DFT results

HSE06 on r²SCAN geometries predicts that an In atom (neighbours O at 2.10, 2.13, 2.15, 2.21 and 2.38 Å; nearest metal Zn at 3.00 Å; 2.2 Å from the defect) at an O vacancy (charge +1; the missing O was bonded to 1 In and 2 Zn; nearest metals Zn at 1.7 Å, Zn at 2.2 Å, In at 2.2 Å, Zn at 2.8 Å and In at 3.2 Å) in amorphous phase of In-Ga-Zn-O with 1:1:2 cation stoichiometry (remark: not checked against measurements; a learned potential made the glass; it may ionize in a larger cell; this method's Ga and In couplings were 30 to 70% too small in two measured radicals; the isotropic part lacks core polarization; this form is never the stable one in HSE06) has an A_iso(¹¹⁵In) of 796 MHz, a principal ¹¹⁵In hyperfine coupling constant of least magnitude of 771 MHz, a middle eigenvalue of the In-115 hyperfine matrix (ordered by magnitude) of 772 MHz and a largest-magnitude principal value of the ¹¹⁵In hyperfine tensor of 845 MHz.

LAK on r²SCAN geometries predicts that the metal with the most spin at an O vacancy holding one H (charge 0; with one electron trapped on metals) in amorphous In-Ga-Zn oxide (In:Ga:Zn = 3:1:1) (remark: not checked against measurements; a learned potential made the glass; the isotropic part lacks core polarization; such forms are almost never the stable ones; some sites may ionize in a larger cell) has an isotropic ¹¹⁵In hyperfine coupling (mean over 4 sites where that is In) of 3598 MHz, a ¹¹⁵In contact hyperfine constant (min over sites where that atom is In, N = 4) of 2417 MHz, a ¹¹⁵In isotropic hyperfine constant A_iso (highest of the 4 sites at which that atom is In) of 4831 MHz and a scatter (1σ) of the isotropic ¹¹⁵In hyperfine coupling (over 4 sites where that is In) of 1310 MHz.